Simulation summary

HSE06 hybrid DFT gives Cd<sub>12</sub>Gd<sub>3</sub>La (No. 187) (remark: doubtful: it includes the strain energy of another functional's geometry) a formation energy from the elements of -0.29 eV/atom. rMS-RPBEl gives Ag<sub>2</sub>BaSe<sub>2</sub>SiTe<sub>2</sub> (No. 42) (remark: doubtful: it includes the strain energy of another functional's geometry) a formation energy from the elements of -0.64 eV/atom. MS1 predicts that CrPt<sub>5</sub> (No. 123) (remark: doubtful: it includes the strain energy of another functional's geometry) has a formation energy from the elements of -0.12 eV/atom. HSE06+D3(BJ) predicts that an atomically thin sheet of Cu<sub>2</sub>Te<sub>3</sub>Ti (No. 11) (number of layers: 1) (remark: doubtful: it includes the strain energy of another functional's geometry) has a formation energy from the elements of -0.29 eV/atom. MS-B86bl gives AlHf<sub>3</sub>P (No. 63) (remark: doubtful: it includes the strain energy of another functional's geometry) a formation energy from the elements of -0.63 eV/atom. RPA@r2SCAN gives Na<sub>2</sub>SSeSr (No. 12) (remark: doubtful: it includes the strain energy of another functional's geometry) a formation energy from the elements of -1.76 eV/atom. PET-OMAD-S (machine-learned potential) predicts that CsI<sub>2</sub> (No. 12) has a formation energy from the elements of -1.23 eV/atom. SCAN predicts that AsBa<sub>2</sub>HgSb (No. 11) (remark: doubtful: it includes the strain energy of another functional's geometry) has a formation energy from the elements of -1.02 eV/atom. rMS-RPBEl predicts that Pb3TiO5 (P21) (remark: doubtful: it includes the strain energy of another functional's geometry) has a formation energy from the elements of -1.59 eV/atom. optB88-vdW gives Co2InSn2Pb (Cmmm) (remark: doubtful: it includes the strain energy of another functional's geometry) a formation energy from the elements of 0.07 eV/atom. BEEF-vdW gives BiPSc<sub>2</sub> (No. 166) (remark: doubtful: it includes the strain energy of another functional's geometry) a formation energy from the elements of -1.02 eV/atom. rev-vdW-DF2 gives Al<sub>3</sub>GaIn<sub>2</sub>Se<sub>6</sub> (No. 8) a formation energy from the elements of -0.63 eV/atom. PET-OMat-S (machine-learned potential) predicts that IrPdSi<sub>2</sub> (No. 11) has a formation energy from the elements of -0.64 eV/atom. optB88-vdW gives Mo<sub>3</sub>NbS<sub>4</sub>Se<sub>4</sub> (No. 187) (remark: doubtful: it includes the strain energy of another functional's geometry) a formation energy from the elements of -0.91 eV/atom. DFT (PBEsol) gives CdGeK<sub>2</sub>S<sub>2</sub>Se<sub>2</sub> (No. 5) a formation energy from the elements of -0.83 eV/atom. HSE06 hybrid DFT gives AsFe<sub>2</sub>NSr (No. 63) (remark: doubtful: it includes the strain energy of another functional's geometry) a formation energy from the elements of 0.17 eV/atom. rev-vdW-DF2 gives GaPtS (No. 4) (remark: doubtful: it includes the strain energy of another functional's geometry) a formation energy from the elements of -0.56 eV/atom. MACE-MPA-0 (machine-learned potential) predicts that In<sub>4</sub>ScY<sub>3</sub> (No. 123) has a formation energy from the elements of -0.48 eV/atom. SevenNet-l3i5 (machine-learned potential) predicts that CoRh<sub>4</sub> (No. 12) has a formation energy from the elements of 0.04 eV/atom. MACE-MPA-0+D3(BJ) (machine-learned potential) gives InAl4PSb4 (I-4) a formation energy from the elements of -0.14 eV/atom. r2SCAN meta-GGA gives Ag<sub>3</sub>In<sub>3</sub>Mg (No. 148) a formation energy from the elements of -0.09 eV/atom. rev-vdW-DF2 predicts that Cu<sub>2</sub>SSb<sub>2</sub>SeTe<sub>2</sub> (No. 10) has a formation energy from the elements of -0.11 eV/atom. r2SCAN meta-GGA gives AlAsIn<sub>4</sub>Sb<sub>4</sub> (No. 44) a formation energy from the elements of -0.26 eV/atom. DFT-LDA predicts that Al4Si4TeSe3 (Pm) (remark: doubtful: it includes the strain energy of another functional's geometry) has a formation energy from the elements of -0.40 eV/atom.